r2SCAN+rVV10 gives orthorhombic Li10Tl2S7 (lithium thallium sulfide) (space group Pmm2, orthorhombic) a magnetic moment per atom of 0.00 Bohr magnetons per atom.

r2SCAN+rVV10 predicts that orthorhombic Na2Co2O5 (sodium cobalt oxide) (space group Ccc2, orthorhombic) has a volume of 15.7 Å³/atom.

r2SCAN+rVV10 predicts that PtSi2As2 (space group P21) has a density ρ of 7.36 g/cm3, an energy above the convex hull of competing phases of -24 meV atom⁻¹ and a cohesive energy Ec of 4.78 eV/atom.

DFT (PBE) predicts that hexagonal KI (potassium iodide) (space group P6_3/mmc, hexagonal) has a magnetic moment per atom of 0.00 Bohr magnetons per atom.

hybrid DFT (HSE06) gives triclinic Lu3TaO4N2 (space group P1, triclinic) a calculated smallest direct gap of 4.32 eV and a density ρ of 9.77 g/cm3.

r2SCAN+rVV10 predicts that tetragonal LaFeB (lanthanum iron boride) (space group P4/nmm, tetragonal) has a formation energy of -0.22 eV/atom.

a learned potential, harmonic, on a structure that the potential relaxed and DFT didn't predicts that monoclinic Cs2RbI3 (cesium rubidium iodide) (space group C2/m, monoclinic) has a frequency of the softest zone-centre optic mode with a machine-learning interatomic potential (negative when imaginary) of 32 cm^-1, a maximum phonon frequency at Γ from a machine-learned interatomic potential (no NAC) of 81 cm^-1, a lowest vibrational wavenumber among modes that double the unit cell (machine-learned force field, negative when imaginary) of 17 cm^-1, a largest imaginary phonon frequency from a machine-learning potential (given as negative, 0 if none) of 0 cm^-1, an upper limit of the phonon spectrum predicted by an ML potential of 97 cm^-1 and an average phonon frequency from a machine-learning interatomic potential of 56 cm^-1.

DFT (r2SCAN) predicts that Na3SbS4 (space group P42/nmc) has a formation energy of -0.80 eV/atom.